Computed values

formula & space group & system & theory & remark & result \\
\hline
ScHfCu & P4/nmm, #129 & - & N12 & - & DOS within ~0.2 eV of EF 1.253 states/eV per atom; Voigt–Reuss–Hill shear modulus 43.25 GPa; Hill-averaged Young's modulus 112.4 GPa; c11 158.2 GPa; c12 45.35 GPa; c13 74.63 GPa \\
ZrTiGeSi3 & C2 & (100) surface, 8.7 Å film & r2SCAN+rVV10 & - & DOS within ~0.2 eV of EF 0.449 states/eV per atom \\
K₂N₂F(010) slab & C2/m, #12 & 5.7 Å slab & PBEsol & - & DOS within ~0.2 eV of EF 0.484 states/eV per atom \\
Ag₂Cu₃Al₈(110) slab & Cmmm, #65 & 13.7 Å slab & HSE06 & - & DOS within ~0.2 eV of EF 0.275 states/eV per atom \\
BaLaPd2P2 & P-3m1 & (11-20) surface, 8.4 Å film & PBEsol & doubtful & DOS within ~0.2 eV of EF 0.671 states/eV per atom \\
hafnium mononitride & P6₃/mmc, #194 & - & r2SCAN+D3(BJ) & - & DOS within ~0.2 eV of EF 0.252 states/eV per atom \\
Zr₃ZnO & Cmcm, #63 & - & r2SCAN & - & DOS within ~0.2 eV of EF 0.626 states/eV per atom \\
Sc₂Fe₃Si(101̄0) slab & P6₃/mmc, #194 & 12.7 Å slab & HSE06 & - & DOS within ~0.2 eV of EF 0.301 states/eV per atom; spin polarization P close to the Fermi level -26.16 %; maximum spin magnetic moment on a single atom 2.916 μ_B \\
CaMgIn(100) slab & P4/nmm, #129 & 13.3 Å slab & r2SCAN+SOC & doubtful & DOS within ~0.2 eV of EF 0.487 states/eV per atom \\
CaRhP(100) slab & I4₁md, #109 & 8.2 Å slab & r2SCAN+SOC & - & DOS within ~0.2 eV of EF 0.479 states/eV per atom \\
SrLaPt2As2 & P-3m1 & - & r2SCAN+SOC & - & DOS within ~0.2 eV of EF 0.305 states/eV per atom \\
TlInSe & C2/m & - & r2SCAN & - & DOS within ~0.2 eV of EF 0.154 states/eV per atom \\
samaria & P3̄m1, #164 & - & r2SCAN-L & - & DOS within ~0.2 eV of EF 1.686 states/eV per atom; spin polarization P close to the Fermi level 100 %; maximum spin magnetic moment on a single atom 4.903 μ_B \\
Sr₂Pd₂In₃(001) slab & C2/m, #12 & 20.9 Å slab & r2SCAN+D3(BJ)-ATM & - & DOS within ~0.2 eV of EF 0.489 states/eV per atom \\
Fe3Co3Ni & I4mm & (110) surface, 8.7 Å film & PBEsol & - & DOS within ~0.2 eV of EF 1.143 states/eV per atom; spin polarization P close to the Fermi level -54.28 %; maximum spin magnetic moment on a single atom 2.900 μ_B \\
α-niobium subcarbide(010) slab & Pnma, #62 & 9.2 Å slab & SCAN+rVV10 & - & DOS within ~0.2 eV of EF 0.520 states/eV per atom \\
Sr₆Pt₂Au(112̄0) slab & P3̄1m, #162 & 7.4 Å slab & r2SCAN+SOC & - & DOS within ~0.2 eV of EF 0.628 states/eV per atom \\
RuPdP & F4̄3m, #216 & - & WC & - & DOS within ~0.2 eV of EF 0.410 states/eV per atom; average band velocity magnitude at EF 6.892 10⁵ m/s \\
Y₂CoAl₄Ge₂ & - & (001)-oriented film, roughly 10 angstroms thick, using the ordered phase's crystallographic axes, outermost yttrium atoms replaced by lanthanum & LDA & - & DOS within ~0.2 eV of EF 0.620 states/eV per atom \\
Fe₃Co₂Ni₂(112̄0) slab & R3m, #160 & 3.7 Å slab & PBEsol & - & DOS within ~0.2 eV of EF 1.223 states/eV per atom; spin polarization P close to the Fermi level -75.54 %; maximum spin magnetic moment on a single atom 2.965 μ_B \\
Ca₂AgGaN & P2₁/m, #11 & - & r2SCAN & - & DOS within ~0.2 eV of EF 0.296 states/eV per atom \\
Zr₆C₃O₂(110) slab & C2/m, #12 & 14.1 Å slab & PBEsol & - & DOS within ~0.2 eV of EF 0.466 states/eV per atom \\
Sc₃NiZn₂(110) slab & P4/mmm, #123 & 9.1 Å slab & HSE06 & - & DOS within ~0.2 eV of EF 0.614 states/eV per atom \\
plutonium oxychloride(100) slab & P4/nmm, #129 & 7.9 Å slab & PBEsol & doubtful & DOS within ~0.2 eV of EF 1.943 states/eV per atom; spin polarization P close to the Fermi level 100 % \\